First-principles data

silicon, (Al_Si–Al_Si) defect complex, in its lowest form at each charge by HSE06 hybrid DFT (remark: the pair may not be bound; a charge isn't stable at this strain) -> ΔEf at -2% biaxial strain in the (001) plane, lowest-energy defect orientation, q = -2, EF = E_VBM -36 meV, ΔEf at +2% biaxial strain in the (001) plane, lowest-energy defect orientation, q = -2, EF = E_VBM -516 meV